With HSE06, we obtain for Al on Ti's site next to F on O's site in rutile TiO2 in P42/mnm (charge -1, spin 1/2, about C1 symmetry, nucleus: F with 1 Al at 1.91 Å and 2 Ti at 2.18 to 2.20 Å, part of the defect, 4.44 Å from the atom with the most spin) a spin density integrated over the atom's Voronoi cell of 0.000 electrons.
With r²SCAN on HSE06 geometries, we obtain for a cobalt interstitial in zinc-blende Si0.5Ge0.5 (an ordered alloy, charge 0, spin 3/2, about Td symmetry, nucleus: Si with 4 Ge at 2.40 Å, 7.21 Å from the atom with the most spin, mean of 4 alike) a spin density integrated over the atom's Voronoi cell of 0.003 electrons.
Calculations on the complex formed by a vacancy on the lanthanum sublattice and a hafnium-on-lanthanum substitution in hexagonal La2O3 (charge -3, spin 1/2, about C1 symmetry, nucleus: La with 7 O at 2.33 to 2.75 Å, 6.8 Å from the atom with the most spin) with DD-PBE0 on HSE06 geometries (remark: not fully relaxed; probably depends on the cell's size) yield a spin density integrated over the atom's Voronoi cell of 0.004 electrons.
Calculations on the complex formed by a substitutional sulfur impurity and a substitutional bismuth impurity in c-Si (charge 0, spin 1/2, about Cs symmetry, nucleus: Si with 4 Si at 2.34 to 2.36 Å, 5.82 Å from the atom with the most spin, mean of 2 alike) with HSE06 (remark: probably depends on the cell's size) yield a spin density integrated over the atom's Voronoi cell of 0.005 electrons, a local s-channel spin population (PAW-sphere projection) of 0.002 electrons and a p-projected spin magnetization within the atom's PAW sphere of 0.001 electrons.
Calculations on the complex formed by an yttrium-on-zirconium substitution and a lanthanum-on-zirconium substitution in ordered Hf0.5Zr0.5O2 in Pc (polar orthorhombic phase, Hf and Zr in alternate (001) planes, charge -1, spin 1/2, about C1 symmetry, nucleus: La with 8 O at 2.29 to 2.94 Å, part of the defect, 2.29 Å from the atom with the most spin) with r²SCAN on HSE06 geometries (remark: this charge is never the stable one) yield a spin density integrated over the atom's Voronoi cell of 0.036 electrons.
With r²SCAN on HSE06 geometries, we obtain for the complex formed by a copper interstitial and a zirconium-on-hafnium substitution in monoclinic HfO2 in P21/c (charge +2, spin 1/2, about C1 symmetry, nucleus: Hf with 7 O at 2.04 to 2.23 Å and 1 Cu at 2.55 Å, 2.55 Å from the atom with the most spin, the lower in isotropic coupling's size of 2 such) a spin density integrated over the atom's Voronoi cell of -0.006 electrons.
With DD-PBE0 on HSE06 geometries, we obtain for a rhodium interstitial in β-Si3N4 in P63/m (charge +2, spin 1/2, about Ci symmetry, nucleus: Si with 4 N at 1.70 to 1.78 Å, 2.84 Å from the atom with the most spin, mean of 2 alike) a spin density integrated over the atom's Voronoi cell of -0.001 electrons.
Calculations on O on P's site next to a vacancy of Ga in zinc-blende GaP in F-43m (charge 0, spin 1, about C3v symmetry, nucleus: P with 4 Ga at 2.36 to 2.37 Å, 3.91 Å from the atom with the most spin, mean of 3 alike) with DD-PBE0 on HSE06 geometries yield a spin density integrated over the atom's Voronoi cell of 0.034 electrons.
With r²SCAN on HSE06 geometries, we obtain for interstitial silicon in 4H-SiC in P63mc (4H polytype, charge +1, spin 1/2, about C1 symmetry, nucleus: Si with 3 C at 1.84 to 1.86 Å and 6 Si at 2.31 to 2.36 Å, part of the defect, 2.36 Å from the atom with the most spin) (remark: this charge is never the stable one; probably depends on the cell's size; sensitive to the k-mesh) a spin density integrated over the atom's Voronoi cell of 0.041 electrons.
Calculations on the complex formed by a vacancy on the oxygen sublattice and a silicon-on-zirconium substitution in monoclinic ZrO2 (charge -1, spin 1/2, on the O site with 3 Zr at a mean 2.09 Å, about C1 symmetry, nucleus: Si with 2 O at 1.69 to 1.72 Å and 1 Zr at 2.77 Å, part of the defect and with the most spin) with r²SCAN on HSE06 geometries yield a spin density integrated over the atom's Voronoi cell of 0.480 electrons.
With HSE06, we obtain for an indium-on-phosphorus antisite in ZB InP (charge +2, spin 1, about C3v symmetry, nucleus: P with 4 In at 2.55 to 2.56 Å, 8.15 Å from the atom with the most spin, mean of 3 alike) (remark: the ground state is unsure) a spin density integrated over the atom's Voronoi cell of 0.012 electrons, a local s-channel spin population (PAW-sphere projection) of 0.001 electrons and a p-projected spin magnetization within the atom's PAW sphere of 0.007 electrons.
With PBEsol on HSE06 geometries, we obtain for a palladium-on-gallium substitution in zinc-blende GaAs (charge -1, spin 1, about C3v symmetry, nucleus: Ga with 4 As at 2.45 to 2.47 Å, 3.95 Å from the atom with the most spin, mean of 6 alike) (remark: the ground state is unsure; sensitive to the k-mesh) a spin density integrated over the atom's Voronoi cell of 0.026 electrons.
With r²SCAN on HSE06 geometries, we obtain for Ag on C's site in C in Fd-3m (charge 0, spin 3/2, about Td symmetry, nucleus: C with 4 C at 1.52 to 1.54 Å, 5.06 Å from the atom with the most spin, mean of 12 alike) a spin density integrated over the atom's Voronoi cell of 0.009 electrons.
Calculations on Mo on Al's site in alpha-Al2O3 in R-3c (charge 0, spin 3/2, about C3 symmetry, nucleus: Mo with 6 O at 2.03 to 2.08 Å, part of the defect and with the most spin) with DD-PBE0 on HSE06 geometries yield a spin density integrated over the atom's Voronoi cell of 2.398 electrons.
Calculations on a fluorine-on-oxygen substitution in zircon-type ZrSiO4 (charge 0, spin 1/2, about Cs symmetry, nucleus: Zr with 7 O at 2.06 to 2.28 Å and 1 F at 2.28 Å, 3.91 Å from the atom with the most spin) with HSE06 (remark: this charge is never the stable one) yield a spin density integrated over the atom's Voronoi cell of 0.027 electrons, a local s-channel spin population (PAW-sphere projection) of 0.003 electrons and a Nd↑ − Nd↓ in the atom's PAW sphere of 0.023 electrons.
With r²SCAN on HSE06 geometries, we obtain for In on Sn's site in rutile SnO2 in P42/mnm (charge +1, spin 1, about C2v symmetry, nucleus: Sn with 6 O at 2.00 to 2.17 Å, 2.17 Å from the atom with the most spin, mean of 2 alike) a spin density integrated over the atom's Voronoi cell of -0.007 electrons.